DFT results

rev-vdW-DF2//r2SCAN+rVV10 run on Ti(C5Me5)(OMe)3 adsorbed on hydroxylated α-Al2O3(0001), with 15.3 bridging OH per nm², coverage 0.73 per nm², intact (remark: not checked against measurements) finished: adsorption energy (negative if bound) = -0.96 eV
PBEsol ΔSCF on r2SCAN+rVV10 geometries run on clean Ru(0001), surface Ru atom (bonded to 9 Ru, and to Hf of the adsorbate; level with the adsorbate-free surface's top heavy atom) beside intact adsorbed HfCl4, coverage 0.99 per nm² (remark: its lab check passed, but had no case like this) finished: BE(Ru 3d5/2) relative to the Fermi edge with single-line experimental calibration = 279.53 eV, Ru 3d5/2 core-level shift with respect to the substrate line = -0.46 eV
ωB97M-V//r2SCAN+rVV10 run on adsorbed HfCl4 on Ge(110):H with every surface Ge site bearing one H, coverage 0.74 per nm², intact (remark: not checked against measurements) finished: adsorption energy (negative if bound) = -0.46 eV
HSE06 on r2SCAN geometries run on InGaZnO4 in a low-density amorphous state at 5.53 g/cm³, Ga atom (bonded to 4 O; 3.05 Å from the defect) at an O vacancy holding one H (charge -1; as H on metal; the missing O was bonded to 1 Ga and 2 Zn; nearest metals Ga at 1.8 Å, Zn at 2.1 Å, Zn at 2.6 Å, In at 2.9 Å and Ga at 3.1 Å) (remark: such values missed their lab check; a learned potential made the glass; the structure isn't a minimum in HSE06; it may ionize in a larger cell; metals trap two of the electrons, and in HSE06 such forms are almost never as stable as charge +1; includes a lasting rearrangement of the glass) finished: C_Q(⁷¹Ga) = -13.2 MHz
transition-state theory on ωB97M-V//r2SCAN+rVV10 run on a-SiO2 (4.1 OH/nm²), reaction O-H* + MoO2Cl2 → O-MoO2Cl* + HCl at a full inhibitor layer of (diethylamino)trimethylsilane (bound by SiMe3(NEt2) + H* → SiC3H9* + C4H11N; 2.8 per nm²), 1.45 nm² cell, gas at 10 Pa (remark: not checked against measurements; one patch of a glass that a learned potential made; the slab has a lower form; with estimated vibrations) finished: log10(r_net / s⁻¹) per site at 250 °C, competing reactions neglected = -7.4, log10(r_net / s⁻¹) per site at 400 °C, competing reactions neglected = -6.0, log10(r_net / s⁻¹) per site at 550 °C, competing reactions neglected = -5.1
r2SCAN run on layered hexagonal (held flat) Al0.67Sc0.33N with P on 8.33% of the anion sites, stress-free, one quasi-random Al32Sc16P4N44 cell (remark: not checked against measurements) finished: a-axis length = 3.478 Å, cell length c = 4.441 Å
HSE06-D3(BJ)//r2SCAN+rVV10 run on clean m-HfO2(001), etch step *HfF2 + HF(g) → *HfF2-F + H (on 1 O) (HF splitting its H-F bond; once the site has reacted with 2 HF), 1.06 nm² cell (remark: not checked against measurements; the product is barely a minimum; the surface is metastable, as it has a lower form) finished: energy of reaction, separated reactants to product = -0.07 eV
harmonic transition-state theory on RPBE//rev-vdW-DF2 run on CH2NH* dissociation to CH2* + NH* on Al3Ta(110)-Al finished: log10 of the rate constant of the forward reaction in s⁻¹ at 200 °C = 5.0, log10 of the rate constant of the forward reaction in s⁻¹ at 300 °C = 6.5, log10 of the rate constant of the forward reaction in s⁻¹ at 400 °C = 7.6, lg(k_rev/s⁻¹) at 300 °C, site-normalised, unit coverages = -2.6, common logarithm of the reaction probability per molecule striking the surface from the gas at 300 °C = -4.9
LAK on r2SCAN geometries run on amorphous 2:1:2 indium-gallium-zinc oxide, O atom (bonded to 2 Ga and 1 Zn; 3.55 Å from the defect) at an O vacancy (charge 0; the missing O was bonded to 1 In and 2 Ga; nearest metals Ga at 1.6 Å, Ga at 1.6 Å, In at 2.7 Å, Ga at 3.2 Å and Zn at 3.3 Å) (remark: such values missed their lab check; a learned potential made the glass) finished: NQCC C_Q for ¹⁷O = 4.18 MHz
HISS run on Si dangling bond back-bonded to three C atoms near the Al2O3/4H-SiC(0001) interface, 0.8 Å into the 4H-SiC from interface 1, the Si face, (0001), of 4H-SiC against Al2O3, total charge +1, reaction: Si-H + H in a bond of the channel → bare Si + H2 (remark: one path at one site in one model; an end point may not be fully relaxed; the same calculation in HSE06 missed its lab check) finished: energy of the initial state relative to the neutral dangling bond alone, H2 in the gas and a hole at the valence edge of 4H-SiC = -1.70 eV
PBEsol + non-self-consistent spin-orbit coupling on rescaled r2SCAN geometries run on elemental rhodium (Rh) (Fm-3m, No. 225), free-standing [100] nanowire (d = 0.64 nm), 9 atoms per repeat (remark: functionals differ widely on its moments) finished: electronic density of states at the Fermi energy, N(EF) = 2.17 states/(eV atom)
r2SCAN+rVV10 run on p(2×2)-O/Ir(111) (0.25 ML, fcc hollow), Cl atom (bonded to Ta; Cl-Ta 2.28 Å; one of 2 alike) of intact adsorbed TaCl5, coverage 0.98 per nm² (remark: at best metastable, as a reacted form is lower; a bond of the surface opens) finished: z coordinate relative to the highest non-hydrogen atom of the slab without adsorbate = 3.2 Å
B3LYP-D4/C-PCM with no outer waters run on aqueous [PtCl(OH)3(H2O)2], octahedral, singlet finished: bond distance d(O–H) for the H with the most positive atomic charge = 0.975 Å, zero-point vibrational energy = 245.1 kJ/mol, CN(Pt) = 6
r2SCAN run on (30-32) twin–matrix interface in WC-type WC (remark: not checked against measurements) finished: work of separation per unit area = 4.42 J m⁻²
HSE06-D3(BJ)//r2SCAN+rVV10 run on (110) surface of silicon with every outermost atom terminated by a single hydrogen atom, etch step (*Si)SiCl3 → *SiCl + SiCl2(g) (SiCl2 leaving; once the site has reacted with 2 HCl), 1.25 nm² cell (remark: its k-points omit Γ, so the gap may be too wide; may include the relief of strain in an etched pit) finished: calculated electronic band gap of the thin slab model at the end of the step, including surface states, with any evolved gas removed = 2.54 eV, highest occupied energy level of the slab relative to vacuum after the reaction step and removal of any gaseous product = -5.64 eV, bottom of the slab's unoccupied states relative to vacuum at the end of the step, with any evolved gas removed = -3.09 eV
RPBE//r2SCAN+rVV10 run on initially bare GaAs(110), after adsorbing 2.2 HF per nm², reaction HF(g) → HF(surface, split or whole), 1.35 nm² cell (remark: r2SCAN+rVV10 missed its lab check on metals) finished: integral reaction energy at this coverage, averaged from zero coverage = -0.57 eV, avg. reaction energy, initial coverage 0.7 nm⁻², final coverage as stated = -0.61 eV
HSE06-D3(BJ) on r2SCAN+rVV10 geometries run on a bilayer of WSSe (S-W-Se from the bottom) on MoSSe (S-Mo-Se from the bottom) in AbA AcA stacking, sites lettered from the bottom, anions in capitals, strained to a common lattice (remark: not checked against measurements) finished: Δφ (electrostatic potential in vacuum, above minus below) = 1509.3 mV
CCSD(T)//PBE0-D3(BJ) run on the gas-phase reaction [Zn(OMe)2]2 → 2 Zn(OMe)2 (remark: not checked against measurements) finished: heat of dissociation at 298 K = 185.7 kJ/mol
r2SCAN+rVV10 on rescaled PBEsol geometries run on copper (Cu) (Fm-3m, No. 225), (100) facet, unreconstructed (remark: not checked against measurements) finished: E_surf = 2.0 J m⁻²; vs experiment: surface energy = 1.7 J/m² (single crystal, (100) face, 300 K)
ωB97M-V//PBE0-D3(BJ) run on gas-phase reaction Pt(Me-amd)2 + H2O → Pt(OH)(Me-amd) + HMe-amd, Me-amd: N,N'-dimethylacetamidinato (remark: not checked against measurements; the saddle lies below the separated products; the barrier from the reactants' complex may be much higher) finished: enthalpy of activation at 298 K (one step, relative to separated reactants) = 66.5 kJ/mol, single-step activation free energy from separated reactants at 298 K and 1 bar = 112 kJ/mol, single-step activation free energy from separated reactants at 500 K and 1 bar = 143 kJ/mol, single-step activation free energy from separated reactants at 700 K and 1 bar = 172 kJ/mol
PBEsol run on C54-titanium disilicide, Ti-site Sc (remark: not checked against measurements) finished: algebraically smallest eigenvalue of Pij, the elastic dipole tensor (positive if the crystal expands) = 4.9 eV, intermediate principal elastic dipole component (sign convention: positive = expansive) = 5.7 eV, elastic dipole tensor, max. principal value (> 0 for expansion) = 7.7 eV
r2SCAN-D4//ωB97X-D3(BJ) run on gas-phase dissociative electron attachment e⁻ + Ti(SiMe3)Cl3 → Ti(SiMe3)Cl2 + Cl⁻ (remark: not checked against measurements) finished: thermochemical threshold Eth(0 K) = 1.15 eV
r2SCAN-D4//PBE0-D3(BJ) run on gaseous Fe(nacnac)3, nacnac: N,N'-dimethyl-2,4-pentanediiminato (remark: a ground state's spin is unsure) finished: energy of the sextet relative to the doublet = 34.7 kJ/mol, energy of the quartet relative to the doublet = 53.7 kJ/mol
HSE06 run on β-gallium sesquioxide (C2/m, No. 12), vacant O site adjacent to O-site C, charge +1, spin 1/2, on the O site with 3 Ga at a mean 1.91 Å and the O site with 4 Ga at a mean 2.01 Å, about Cs symmetry, nucleus: Ga with 4 O at 1.88 to 2.17 Å and 1 C at 1.91 Å, 1.91 Å from the atom with the most spin, mean of 2 alike (remark: this charge is never the stable one; the isotropic part lacks core polarization) finished: gallium-69 hyperfine parameter along the principal axis of weakest coupling = -195 MHz, ⁶⁹Ga A-tensor eigenvalue of intermediate magnitude = -205 MHz, ⁶⁹Ga A-tensor eigenvalue of largest magnitude = -210 MHz
r2SCAN+rVV10//rev-vdW-DF2 run on Al-terminated Al3Ti(110) with an adlayer of AlF, 1.4 nm² cell (remark: not checked against measurements; lies above a mixture of thinner and denser layers in rev-vdW-DF2) finished: average adsorption energy per adsorbate at a coverage of 4.3 nm⁻² (negative if bound) = -2.40 eV
DD-PBE0 on HSE06 geometries run on monoclinic zirconium(IV) oxide, C interstitial, charge +1, spin 1/2, about C1 symmetry, nucleus: Zr with 7 O at 2.04 to 2.26 Å, 3.02 Å from the atom with the most spin (remark: this charge is never the stable one) finished: CQ(⁹¹Zr) = -15.8 MHz, atomic spin population (Voronoi partitioning) = 0.017 electrons
HSE06-D3(BJ) on r2SCAN+rVV10 geometries run on parallel bilayer of WS2 on MoS2 in AbA AbA stacking, sites lettered from the bottom, anions in capitals, strained to a common lattice (remark: not checked against measurements) finished: Δφ (electrostatic potential in vacuum, above minus below) = 8.3 mV
PBEsol run on Ge diffusion along the Σ7 (321)[-111] symmetric tilt grain boundary in fcc Al (remark: the same calculation in r2SCAN missed its lab check) finished: total activation energy for diffusion along [-111] = 0.85 eV, total activation energy for diffusion along [1-45] = 0.85 eV, activation energy difference relative to bulk diffusion, along the easiest direction = -0.44 eV, lowest grain-boundary diffusion activation energy relative to bulk, including the segregation energy = -0.71 eV
harmonic transition-state theory on rev-vdW-DF2 run on reaction Al(MeCp)I* → AlI* + (MeCp)* on Al/Sc-terminated Al3Sc(111) (remark: this method missed its lab check on barriers; an adsorbate has partly split) finished: log10 of the rate constant of the forward reaction in s⁻¹ at 200 °C = 9.5, log10 of the rate constant of the forward reaction in s⁻¹ at 300 °C = 9.9, log10 of the rate constant of the forward reaction in s⁻¹ at 400 °C = 10.2
HSE06 on r2SCAN geometries run on amorphous InGaO_x (In/Ga = 1/5), Ga atom (neighbours O at 1.82, 1.83, 1.84 and 1.88 Å; nearest metal Ga at 3.03 Å; 3.05 Å from the defect) at interstitial H (charge 0; as H on metal; nearest metals Ga at 2.1 Å, Ga at 2.1 Å, Ga at 2.6 Å, Ga at 3.0 Å and Ga at 3.1 Å) (remark: a learned potential made the glass; this form is never the stable one in HSE06) finished: l = 0 component of the spin population in the atom's PAW augmentation sphere = -0.001 electrons, np↑ − np↓ within the atomic PAW sphere = -0.001 electrons, local d spin magnetization in the PAW sphere = 0.001 electrons
harmonic transition-state theory on r2SCAN+rVV10//rev-vdW-DF2 run on step in which adsorbed Hf(NH2)I and adsorbed H react to give adsorbed Hf(NH2) and adsorbed HI on Hf/N-terminated HfN(100) (remark: the same calculation in rev-vdW-DF2 missed its lab check on barriers; the program warned about an electronic state; close to its periodic image, so may depend on the cell's size; freeing the products takes more than this barrier; probably too high; only an estimate, as no saddle converged; a reactant or product has no intact minimum) finished: log10(kf/s⁻¹) at 200 °C, per site at unit coverages = -17.6, log10(kf/s⁻¹) at 300 °C, per site at unit coverages = -12.1, log10(kf/s⁻¹) at 400 °C, per site at unit coverages = -8.2
r2SCAN-D4//ωB97X-D3(BJ) run on gaseous Zn(OSiH3), name: (siloxo)zinc (remark: not checked against measurements; the ion is at best metastable) finished: adiabatic ionization energy = 8.87 eV